| Crystal | Symmetry | Case | Method | Remark | A$_{iso}$(²⁹Si) [MHz] | Axial component b of the ²⁹Si hyperfine tensor (A∥ = a + 2b) [MHz] |
|---|---|---|---|---|---|---|
| c-Si | - | Au–N complex (Au$_{\mathrm{Si}}$–N$_{\mathrm{Si}}$), charge +1, spin 1/2, about C1 symmetry, nucleus: Si with 3 Si at 2.32 to 2.37 Å and 1 Au at 2.42 Å, 4.07 Å from the atom with the most spin | DD-PBE0 on HSE06 geometries | the isotropic part lacks core polarization | -45.5 | -19.3 |
| 4H-SiC | - | C–H complex (C$_{\mathrm{Si}}$–H$_{\mathrm{i}}$), 4H polytype, charge 0, spin 1/2, on the hexagonal site of Si, about Cs symmetry, nucleus: Si with 4 C at 1.88 to 2.00 Å, 3.19 Å from the atom with the most spin | DFT-HSE06 | the isotropic part lacks core polarization | -81.6 | -6.35 |
| zircon-type HfSiO$_4$ | - | H–H complex (H$_{\mathrm{i}}$–H$_{\mathrm{i}}$), charge -1, spin 1/2, about C2 symmetry, nucleus: Si with 2 H at 1.58 Å and 4 O at 1.70 to 1.74 Å, 1.58 Å from the atom with the most spin | PBEsol on HSE06 geometries | this charge is never the stable one; the isotropic part lacks core polarization | 11.0 | -13.4 |
| Si2N2O | Cmc21 | vacancy of N next to a vacancy of Si, charge +1, spin 1, about C1 symmetry, nucleus: Si with 1 O at 1.61 Å and 3 N at 1.70 to 1.95 Å, 6.61 Å from the atom with the most spin | DFT-HSE06 | the isotropic part lacks core polarization | -6.82 | -1.25 |
| beta-Si3N4 | P63/m | Fe on Si's site, charge -1, spin 5/2, about Cs symmetry, nucleus: Si with 4 N at 1.68 to 1.74 Å, 3.07 Å from the atom with the most spin | r2SCAN on HSE06 geometries | the isotropic part lacks core polarization | -1.43 | -0.49 |
| zinc-blende SiGe | - | interstitial H (H$_{\mathrm{i}}$), an ordered alloy, charge 0, spin 1/2, about C3v symmetry, nucleus: Si with 4 Ge at 2.40 to 2.41 Å and 1 H at 2.54 Å, 5.92 Å from the atom with the most spin, mean of 3 alike | r2SCAN on HSE06 geometries | this charge is never the stable one; probably depends on the cell's size; sensitive to the k-mesh; the isotropic part lacks core polarization | -3.18 | -2.33 |
| quartz (SiO$_2$) | No. 154 | As–F complex (As$_{\mathrm{Si}}$–F$_{\mathrm{O}}$), charge -1, spin 1/2, about C1 symmetry, nucleus: Si with 4 O at 1.60 to 1.63 Å, 3.0 Å from the atom with the most spin | DFT-HSE06 | this charge is never the stable one; the isotropic part lacks core polarization | -10.8 | -1.01 |